Simulation summary

With HISS, we obtain for H_i in a-InGaZnO4 (quench rate 270 K/ps) (remark: a learned potential made the glass; not checked against measurements; some of its traps are shallow in r2SCAN, and may ionise in a larger cell) a SD over samples of the (+1/-1) charge-transition level between the most stable sites of each charge of 0.29 eV.